According to r²SCAN on r²SCAN+rVV10 geometries, a free-standing Hf₀.₅Zr₀.₅O₂ slab (parent phase: polar orthorhombic Pca21, orientation: (001), cation layers: 6) (polarization along c, alternating Hf and Zr planes, 1×2 surface cell, 2 × (OH⁻ on +P, H⁺ on −P), 2 Dy on Hf sites and 1 O vacancy per 53 Å² cell, dopants in the surface cation layer on the −P side) (remark: not checked against measurements; includes a lasting rearrangement of the host) has a dopant solution energy per Dy atom, bixbyite Dy₂O₃ consumed and monoclinic HfO₂ released of -0.362 eV per Dy.